First-principles data

## Ag (C2/m), (100) surface, 7.3 Å film
EAM (force field) results
surface formation energy: 1.1 J/m^2
lab value: Ag (Fm-3m): mean surface energy 1.14 J/m²

## Ti2NCl(11-20) surface (P-6m2), 4.5 Å thick
PBE results
remark: doubtful: the gap is so narrow that the bands may be crossed or inverted
theoretical band gap: 0.0 eV